Calculated properties

HfAl2SrO6 (R32, rhombohedral) / LDA (VWN) / calculated band gap: 3.54 eV